formula  space group  method  V/N [Å³ per atom]
Ni₂ZrO₄  C2/c, No. 15  PBE+U  12
Zr₅C₂O₃  R3̄m, No. 166  MACE-MPA-0 (machine-learned potential)  13